Compound, System, Method, Remark, Adsorbate–surface Cl–Zr bond length [Å], Vertical distance above the highest heavy atom of the adsorbate-free surface [Å]
clean monoclinic ZrO2(001) slab, "Cl atom (bonded to Zr of the surface) of reacted MoO2Cl2 (split into ClMoO2 (on O and Zr) and Cl (on Zr)), adsorbed at an areal density of 0.93/nm²", r2SCAN+rVV10, "the surface is metastable, as it has a lower form; other products may be lower", 2.42, 1.5